{"compound": "ZnIn2Se4 (100) (I-4) grown on Ba2ZnN2 (001) (I4/mmm)", "method": "r²SCAN+rVV10", "work of separation [J/m²]": 1.14, "shortest distance across [Å]": 3.30, "interface dipole [eV]": 3.43}
{"compound": "YP (100) (Fm-3m) grown on GaP (100) (F-43m), coincidence cell 2", "method": "r²SCAN+rVV10", "remark": "this method failed a lab check: work of separation", "work of separation [J/m²]": 1.26}
{"compound": "CsH (100) (Fm-3m) grown on MoTe2 (0001) (P63/mmc)", "method": "r²SCAN+rVV10", "work of separation [J/m²]": 0.261, "shortest distance across [Å]": 3.92, "interface dipole [eV]": -1.04}
{"compound": "Im-3m Li(110) on Fm-3m NiSi2(110), fit 4", "method": "r²SCAN+rVV10", "work of separation [J/m²]": 2.03, "shortest distance across [Å]": 2.43, "contact potential [eV]": -1.54}